DFT results

According to HSE06 ΔSCF on r²SCAN geometries, Si on Ga's site in zinc-blende GaAs (space group F-43m) (charge +1, atom: As with 1 Si at 2.39 Å and 3 Ga at 2.49 Å, 2.4 Å from the defect) (remark: such values missed their lab check; one k-point can split like atoms by about 0.3 eV) has an As 3d core-level shift relative to the perfect crystal of 0.59 eV.
At the transition-state theory on r²SCAN+rVV10 level, Si2H6 adsorbed on NH2/NH-terminated amorphous Si3N4 (4.3 NH2/nm², 4.3 NH/nm²) (surface cell area 1.16 nm², p = 10 Pa) (remark: not checked against measurements; one patch of a glass that a learned potential made; the slab has a lower form) shows a log10 θ_mol,eq (fractional, non-reactive) at 250 °C of -7.8.
At the harmonic transition-state theory on RPBE//rev-vdW-DF2 level, Al–Cl bond cleavage in Al(CH3CH(CH2)CH3)Cl* to give Al(CH3CH(CH2)CH3)* and Cl* on Al-terminated Al3Ta(110) (remark: no saddle was found on the path) shows a base-10 logarithm of the forward reaction rate constant in s⁻¹ at 200 °C of 9.1, a base-10 logarithm of the forward reaction rate constant in s⁻¹ at 300 °C of 9.9 and a base-10 logarithm of the forward reaction rate constant in s⁻¹ at 400 °C of 10.4.
According to r²SCAN+rVV10//rev-vdW-DF2, the reaction Al(Me-amd)* → Al* + Me-amd* on Ru(10-11) (Me-amd: N,N'-dimethylacetamidinate) (remark: the same calculation in rev-vdW-DF2 missed its lab check) has an E_a from the adsorbed reactant of 0.86 eV.